{"compound": "SrPt2AuGa2", "space_group": "Cmmm", "method": "r²SCAN", "formation energy [eV per atom]": -0.78}
{"compound": "Cu5As2", "space_group": "Ibam", "method": "r²SCAN", "formation energy [eV per atom]": 0.05}
{"compound": "lutetium orthoniobate", "space_group": "Cmcm", "method": "PBE", "formation energy [eV per atom]": -3.02}
{"compound": "BaTeF6", "space_group": "R-3m", "method": "r²SCAN", "formation energy [eV per atom]": -2.92}
{"compound": "Cs3LaBr6", "space_group": "R3", "method": "r²SCAN0", "formation energy [eV per atom]": -2.24}
{"compound": "KNa3HgTe3", "space_group": "Pmm2", "method": "r²SCAN", "formation energy [eV per atom]": -0.88}
{"compound": "NbSiP", "space_group": "P4/nmm", "method": "r²SCAN", "formation energy [eV per atom]": -0.72}
{"compound": "Sc4Os2TlGa", "space_group": "I4/mmm", "method": "r²SCAN", "formation energy [eV per atom]": -0.55}
{"compound": "HoPt4Au2Tl", "space_group": "I4/mmm", "method": "vdW-DF3-opt2", "formation energy [eV per atom]": -0.48}
{"compound": "Na2NiO2", "space_group": "Cmc21", "method": "PBE", "formation energy [eV per atom]": -1.18}
{"compound": "Na2Ca3V2F12", "space_group": "C2/m", "method": "r²SCAN+U", "formation energy [eV per atom]": -3.56}
{"compound": "YFe4Ge2", "space_group": "P4_2/mnm", "system": "spin-unpolarized", "method": "r²SCAN", "formation energy [eV per atom]": 0.09}
{"compound": "CsK2BeCl5", "space_group": "I4/mcm", "method": "r²SCAN+rVV10", "formation energy [eV per atom]": -2.18}
{"compound": "scandium monosilicide", "space_group": "Pm-3m", "method": "PBE", "formation energy [eV per atom]": -0.41}
{"compound": "YUB8", "space_group": "Cmmm", "method": "PBE", "formation energy [eV per atom]": -0.53}
{"compound": "Fe5Co4Ga", "space_group": "P6_3/mmc", "method": "r²SCAN", "formation energy [eV per atom]": -0.10}
{"compound": "Sc2Co2Ga", "space_group": "Immm", "method": "r²SCAN", "formation energy [eV per atom]": -0.40}
{"compound": "EuNi5As3", "space_group": "Cmcm", "method": "r²SCAN", "formation energy [eV per atom]": -0.58}
{"compound": "Ba2TaO3N", "space_group": "Immm", "method": "r²SCAN", "formation energy [eV per atom]": -2.71}
{"compound": "anhydrous zinc sulfate", "space_group": "C222_1", "measured": "ZnSO4 (orthorhombic, Pnma): formation enthalpy = -980 kJ/mol", "method": "PBE", "formation energy [eV per atom]": -1.40}
{"compound": "InTaS3I", "space_group": "Pca2_1", "method": "r²SCAN+rVV10", "formation energy [eV per atom]": -0.91}
{"compound": "BaCrHO2", "space_group": "Cmcm", "method": "PBE", "formation energy [eV per atom]": -1.80}
{"compound": "Ac2NiAlO6", "space_group": "I4/mmm", "method": "r²SCAN+U", "formation energy [eV per atom]": -3.04}
{"compound": "MgMnSi", "space_group": "P4/nmm", "method": "r²SCAN", "formation energy [eV per atom]": -0.13}
{"compound": "K8Ni2Se2Cl7", "space_group": "I4/mmm", "method": "r²SCAN", "formation energy [eV per atom]": -1.78}
{"compound": "Fe7Co4Si5", "space_group": "P-43m", "method": "r²SCAN", "formation energy [eV per atom]": -0.31}
{"compound": "YCuS2", "space_group": "Pnma", "method": "PBE", "formation energy [eV per atom]": -1.40}
{"compound": "K2Zn3SiAs4", "space_group": "C222", "method": "r²SCAN+rVV10", "formation energy [eV per atom]": -0.44}
{"compound": "O3-potassium chromite", "method": "HSE06", "formation energy [eV per atom]": -2.02}
{"compound": "Lu2Mn6O9", "space_group": "Cmc2_1", "method": "r²SCAN+U", "formation energy [eV per atom]": -2.50}
{"compound": "Cs2SiF6", "space_group": "P-3m1", "measured": "Cs2SiF6 (Fm-3m): formation enthalpy = -2801 kJ/mol (298 K)", "method": "r²SCAN", "formation energy [eV per atom]": -3.42}
{"compound": "CsMnO2", "space_group": "I4_1/amd", "method": "r²SCAN+U", "formation energy [eV per atom]": -1.77}